* MoO2Br2* → MoOBr2* + O* on Mo(321) precovered with 12.6 NH/nm², cell cross-section 1.11 nm^2: harmonic transition-state theory on rev-vdW-DF2 (remark: this method missed its lab check on clean surfaces' barriers; it may split as it lands; a ligand has nearly left the adsorbed molecule; the barrier may be far too high, as the top wasn't joined to the reactant; no saddle, as the path falls straight to the products; may be too fast, as any rise to the separated fragments isn't counted) log10 of the forward rate constant in s⁻¹ (200 °C) 4.6, log10 of the forward rate constant in s⁻¹ (300 °C) 5.9, log10 of the forward rate constant in s⁻¹ (400 °C) 6.9
* La2Hf2O7 (amorphous), reaction Hf-O + H2 → Hf-H + H-O of one molecule with one Hf-O bond, lowest identified by screening such bonds: r2SCAN on r2SCAN+rVV10 geometries (remark: barely checked against measurements; a learned potential made the glass; probably about 0.2 eV too low, to judge by coupled cluster on molecules; the search is unsure in glasses with a metal; the molecule may have easier ways to react; the energy may include a settling of the glass) transition-state energy (relative to the free gas and the empty glass) 0.66 eV
* Al6Re in Cmcm, stoichiometric crystal: r2SCAN + transition-state theory with r2SCAN vibrations (remark: this method missed its lab check on diffusion in compounds; a lower path may exist) Arrhenius activation energy at 300 °C of the net-transport (not tracer) diffusivity of whole formula units (along b) 4.13 eV, log10 of the net-transport (not tracer) diffusivity of whole formula units in cm²/s at 100 °C (along b) -53.1, log10 of the net-transport (not tracer) diffusivity of whole formula units in cm²/s at 300 °C (along b) -33.7, log10 of the net-transport (not tracer) diffusivity of whole formula units in cm²/s at 400 °C (along b) -28.3, prefactor of the net-transport (not tracer) diffusivity of whole formula units (along b) 400 cm²/s, activation volume of the net-transport (not tracer) diffusivity of whole formula units (along b) -0.95 atomic volumes
* clean amorphous HfO2 after replacing O with 2 F at 10.0 nm⁻², recoil ejection of HfF from the surface, HfF with its bridging ligands kicked collectively along the outward normal, 3 Hf–O + 2 Hf–F + 1 F–Hf bonds to the surface, Hf depth 3.39 Å below the top atom, cell area 1.19 nm², 0 K: r2SCAN molecular dynamics (remark: not checked against measurements; it probably comes clear as an ion, and the cost of making it neutral is counted; may be off, as the trajectory didn't conserve energy well; it probably has to squeeze past another atom; a learned potential made the glass; the threshold for a recoil of one of its atoms alone could be quite different) threshold recoil energy (at which the Hf leaves as HfF3O) 18.1 eV
* a-In-Ga-O (cation ratio In:Ga = 1:1), O atom (neighbours In at 2.03 Å (which has 5 O), In at 2.04 Å (6 O), In at 2.10 Å (6 O)), no defects, quench #7, broadening = 1 eV, energy calibrated to expt. ZnO peak: r2SCAN with half a core hole (remark: not checked against measurements; a learned potential made the glass) peak cross-section of the O K-edge absorption (1st of 2 peaks) 0.99 Mb, peak cross-section of the O K-edge absorption (2nd of 2 peaks) 1.04 Mb
* SiC in P63mc, wurtzite, uniaxial tension along [0001], all other stress components relaxed: RPBE (remark: the same calculation in r2SCAN missed its lab check) ideal tensile strength (first peak of the true stress) 42.9 GPa
* wurtzite GaN in P63mc, Al on Ga's site next to interstitial N, charge 0, C1 symmetry, local vibrational mode: the 3rd highest of 6, in a phonon gap: r2SCAN angle of the motion from the c axis (for the defect's Al) 25 degrees
* subsurface interstitial F under the Si-terminated C49-TiSi2(021) surface, axes a < c < b, 1.2 F atoms/nm², most stable site up to 2.37 Å deep: r2SCAN+rVV10 on rescaled rev-vdW-DF2 geometries (remark: the same calculation in rev-vdW-DF2 missed its lab check on pure metals; the real surface would probably be partly covered by its own adatoms; a host atom moved far off its site; metastable, as a structure with a displaced host atom lies lower) absorption energy (F taken from gaseous HF minus ½ H2, negative if exothermic) 1.66 eV, energy relative to F on the surface 3.07 eV
* bare tetragonal SrTiO3(001), TiO2-ended, ordered monolayer of the carboxylic acid C7H6O2 (R-COOH → RCOO* + H*, R = phenyl, H* on a surface anion), 4.95 × 10¹⁴ molecules/cm², 3 per cell: rev-vdW-DF2 (remark: not checked against measurements) reaction energy per molecule (from the uncoated surface and the gas, negative if favourable) -2.05 eV, reaction energy per area (from the uncoated surface and the gas, negative if favourable) -10.2 eV/nm²
* amorphous mixed oxide of indium, gallium and zinc in the atomic proportions 2:1:2, O atom (bonded to 3 In and 1 Zn; 3.34 Å from the defect) at interstitial H (charge +1; as a hydroxyl; nearest metals Zn at 2.5 Å, In at 2.7 Å, Zn at 2.7 Å, In at 2.8 Å and In at 3.5 Å): r2SCAN (remark: not checked against measurements; a learned potential made the glass; includes a lasting rearrangement of the glass; without the cell's charged background, about 0.2 eV higher per unit of positive charge; with the core hole its sign may differ) initial-state O 1s binding-energy shift (relative to its element's mean in the defect-free film) 0.09 eV, initial-state O 1s binding-energy shift (relative to the same atom without the defect) 0.01 eV
* the reaction Ti(CH3)2Cp2* → Ti(cyclo[CCHCHCHCH])(CH3)2(Cp)* + H* on N/Ti-terminated TiN(100): RPBE//rev-vdW-DF2 (remark: the top lies below the separated reactants or products) energy of the transition state relative to the gas-phase reactant 1.86 eV
* exit-channel complex of the protolysis InCl2F(g) + HCl(g) → InCl3(g) + HF(g), spin multiplicity 1: ωB97X-D3(BJ) In-F distance (bond that the reaction breaks) 2.39 Å, In-F Mayer bond order (bond that the reaction breaks) 0.21, H-Cl distance (bond that the reaction breaks) 2.38 Å, H-Cl Mayer bond order (bond that the reaction breaks) 0.07, In-Cl distance (bond that the reaction forms) 2.33 Å, In-Cl Mayer bond order (bond that the reaction forms) 0.92
* HfZrO4 in Pc, F on O's site next to La on Zr's site, polar orthorhombic phase, Hf and Zr in alternate (001) planes, charge -1, spin 1/2, on the O site with 1 Hf and 2 Zr at a mean 2.11 Å, about C1 symmetry, nucleus: Zr with 7 O at 2.07 to 2.22 Å, 3.3 Å from the atom with the most spin: HSE06 (remark: hardly checked against measurements for such a metal; this charge is never the stable one; much of the isotropic part may be the PAW potential's error; the isotropic part is numerically unsure by about 3 MHz; the orbital term is left out, and may be large; the isotropic part lacks core polarization) isotropic ⁹¹Zr hyperfine coupling a 19.5 MHz
* surface decomposition of AlHI* to AlI* + H* on the Al termination of NiAl(100): harmonic transition-state theory on rev-vdW-DF2 (remark: this method missed its lab check on barriers) log10 of the forward rate constant in s⁻¹ (200 °C) 9.7, log10 of the forward rate constant in s⁻¹ (300 °C) 10.3, log10 of the forward rate constant in s⁻¹ (400 °C) 10.8, log10 of the backward rate constant in s⁻¹ (300 °C, per site at unit coverages) 7.5
* formation of IrH(CH3)Cl(CO)2 from IrCl(CO)2 and CH4 by gas-phase oxidative addition: ωB97X-D3(BJ) Hirshfeld charge on the Ir in the first reactant 0.11 e, C-H distance (reacting bond in the second reactant) 1.10 Å, C-H Mayer bond order (reacting bond in the second reactant) 1.00, Hirshfeld charge on the C in the second reactant -0.17 e
* bilayer of GaSe-type Ga2SSe (Se-Ga-Ga-S from the bottom) on ZrS2 in AbC CaaC stacking, stacking sequence read from the bottom up, capital letters denote anions, lattice-matched by strain: optB86b-vdW (remark: not checked against measurements; sensitive to the choice of valence shells) energy relative to AbC AbbA stacking 72.77 meV per unit cell, interlayer spacing between the facing atomic planes 3.610 Å
* Pd-doped Σ7 (321)[-111] symmetric tilt grain boundary in fcc Cu, Cu substitutional site, 3.0 Å off the boundary plane, 1 solute/0.96 nm²: r2SCAN (remark: this method missed its lab check) segregation energy from a substitutional site in bulk Cu (negative if bound) -0.09 eV
* amorphous mixed oxide of indium, gallium and zinc in the atomic proportions 2:1:3, Zn atom (bonded to 4 O; 3.13 Å from the defect) at an O vacancy holding two H (charge +2; as one H on metal and a hydroxyl; the missing O was bonded to 1 Ga and 3 Zn; nearest metals Zn at 1.9 Å, Zn at 2.0 Å, Zn at 2.3 Å, Ga at 3.1 Å and Zn at 3.4 Å): r2SCAN (remark: such values missed their lab check; a learned potential made the glass) quadrupole coupling C_Q of ⁶⁷Zn 15.2 MHz, field-gradient asymmetry η 0.64
* atom of carbon in place of silicon at the coincidence boundary between (0001)-oriented titanium and the Si-terminated (111) face of CoSi2, one solute atom per 0.86 nm², with Ti strained -2.2% and -2.2% to fit a 7:12 surface-cell match at 10.9° rotation: r2SCAN (remark: this method missed its lab check; an idealized interface, with no sites tried inside the Ti; the partner has distorted; the fracture surfaces are metastable; the host has moments that may be an artifact; the interface was relaxed in a higher electronic state; a lower, rearranged form isn't counted; the conductor would break within itself first) Rice-Wang change in the work of separation per solute atom (negative if embrittling) (solute on the Ti fracture surface) 0.23 eV
* Al2O3 on SiO2 (both amorphous), O atom (bonded to 2 Si at 1.61 to 1.62 Å with an angle of 133°; 5.0 Å from the defect's centre; 1.9 Å into the amorphous SiO2 from the interface) at an O vacancy (charge 0; 3.1 Å into the amorphous SiO2 from the interface) in a stack: HSE06 ΔSCF (remark: atoms' shifts narrowly missed their lab check; one small model of the interface; includes this model's interface dipole) core-level O 1s binding-energy shift (relative to the mean line inside the amorphous Al2O3 without the defect) 0.83 eV
* BAs in F-43m, Cd on B's site at the As core of the 30° Shockley partial, Burgers vector 1/6⟨112⟩, line along ⟨110⟩, glide plane (111), core structure: glide set, with its core atoms paired along the line, one defect per 13.5 Å of line: HSE06 on r2SCAN geometries (remark: the same calculation in r2SCAN missed its lab check in Si; includes the potential of a charged line, which depends on the cell) binding energy to the dislocation (positive if they attract, charge -1) 1.64 eV
* bare, unpassivated amorphous Al2O3, B atom (in BCl2; bonded to 2 Cl, and to 2 O of the surface) of reacted BCl3 (split into BCl2 (on Al and O) and Cl (on Al)), coverage = 0.90/nm2: HSE06 ΔSCF on r2SCAN+rVV10 geometries (remark: its lab check passed, but had no case like this; one small patch, and a learned potential made the glass; other products may be lower) core-level B 1s binding energy (from the vacuum level of the adsorbate-free surface, calibrated to one measured line) 199.21 eV
* near-interfacial O_i defect in an a-Al2O3/a-InGa3Zn2O8 stack, 0.2 Å from interface 1 in a-InGa3Zn2O8, bonded to 1 O for q = +2 and to 2 Ga + 2 Zn for q = -2, E_F at the VBM of a-InGa3Zn2O8, relative to O2 molecules: HISS (remark: one site in one model; the defect moves or rebonds away from this site; not checked against measurements) formation energy (charge 0) 1.00 eV
* amorphous mixed oxide of indium, gallium and zinc in the atomic proportions 3:1:2, O atom (bonded to 3 In and 1 Ga; 3.87 Å from the defect) at an O vacancy (charge +2; the missing O was bonded to 2 In, 1 Ga and 1 Zn; nearest metals In at 2.0 Å, Ga at 2.1 Å, In at 2.6 Å, Zn at 2.8 Å and Zn at 3.2 Å): r2SCAN (remark: such values missed their lab check; a learned potential made the glass; includes a lasting rearrangement of the glass; the sign means little, as η is near 1) quadrupole coupling C_Q of ¹⁷O 3.14 MHz, field-gradient asymmetry η 0.90
* a-Ga-Zn-O (cation ratio Ga:Zn = 1:1), O atom (bonded to 2 Ga and 1 Zn; 3.28 Å from the defect) (the lower in coupling of 2 such) at an O vacancy (charge +2; the missing O was bonded to 2 Ga and 1 Zn; nearest metals Ga at 2.0 Å, Ga at 2.4 Å, Zn at 2.7 Å, Ga at 3.5 Å and Ga at 3.7 Å): LAK on r2SCAN geometries (remark: such values missed their lab check; a learned potential made the glass) quadrupole coupling C_Q of ¹⁷O 4.07 MHz
* first intermediate in the aqueous cleavage of the Si-O bond of Si(OH)3-OB(OH)3⁻ (a cluster model of borosilicate glass) by two HF, 3 further explicit waters, etchant at 1 mol/L, its parts already together, associative path; at this point: adduct: ωB97M-V/SMD//B3LYP-D4 Si-O Wiberg bond order (bond to the leaving group) 0.69, intrinsic atomic orbital charge on the central Si 1.89 e, intrinsic atomic orbital charge on the leaving O -0.90 e, Si-F Wiberg bond order (new bond) 0.38
* amorphous In-Zn oxide (In:Zn = 1:5), O atom (neighbours Zn at 1.92 Å (which has 4 O), Zn at 1.98 Å (4 O), Zn at 2.01 Å (4 O), In at 2.25 Å (5 O)), defect-free, quenched sample 1, 1 eV broadening, energy scale calibrated to ZnO's measured peak: r2SCAN with half a core hole (remark: such values missed their lab check; a learned potential made the glass) onset of the O K-edge absorption (where the cross-section reaches 0.25 Mb) 531.65 eV, centroid of the O K-edge absorption (over 528 to 548 eV) 538.60 eV, peak energy of the O K-edge absorption (1st of 3 peaks) 533.5 eV, peak energy of the O K-edge absorption (2nd of 3 peaks) 537.0 eV, peak energy of the O K-edge absorption (3rd of 3 peaks) 547.1 eV
* pristine Al(111), C atom (bonded to 3 H and N; C-N 1.47 Å; one of 4 alike) of intact adsorbed Sn(NMe2)4, coverage = 0.91/nm2: r2SCAN+rVV10 (remark: partly dissociated, with a bond stretched by over 18%; at best metastable, as a reacted form is lower) shortest bond length C-H 1.09 Å, longest bond length C-H 1.10 Å, height above the adsorbate-free surface's top heavy atom 3.2 Å
* 6-atom Bi cluster on the bare, p(2×2)-reconstructed Ge(100) surface with buckled dimers, not reacted with the substrate: rev-vdW-DF2 (remark: the same calculation in r2SCAN+rVV10 missed its lab check; may include a change of the surface itself) energy of the heaped or upright form less the flat-lying form 0.41 eV
* Al2Cu in I4/mcm, freestanding 1.1-nm-thick (100)-oriented thin film, [010] transport at 300 K, 11-atomic-layer slab with two Al-terminated surfaces, each cleaved 1.09 Å above the underlying Al layer, top side carrying an ordered Cl adlayer of 3.5 × 10¹⁴ atoms/cm²: RPBE on rescaled r2SCAN geometries (remark: not checked against measurements; partly reconstructed from the ideal cut) ballistic conductance per width 10.5 G₀/nm, ballistic conductance per cross-sectional area 0.725 ×10¹⁵ S/m², ratio to the bulk's ballistic conductance per area 0.769, ratio to the bulk's conductivity (at the same constant relaxation time) 0.585, ratio to the clean film's ballistic conductance (along the same crystal direction) 0.823
* the reaction Co(Me-amd)2* → Co(Me-amd)* + Me-amd* on Si-terminated CoSi2(111) precovered with 6.1 Co per nm², 1.49 nm² cell, Me-amd: N,N'-dimethylacetamidinate: RPBE//rev-vdW-DF2 (remark: the barrier may be too high, as the path starts above the reactants' lowest state; DFT didn't follow the whole path) activation barrier from the adsorbed reactant 0.74 eV, energy of the transition state relative to the gas-phase reactant -0.48 eV
* YAl3N4 in Cm, Ba on Y's site, an ordered alloy: r2SCAN unpaired electrons (charge +1) 0.0, unpaired electrons (charge 0) 1, unpaired electrons (charge -1) 0.0, local moment on the Ba atom (charge 0, in its PAW sphere) 0.08 μB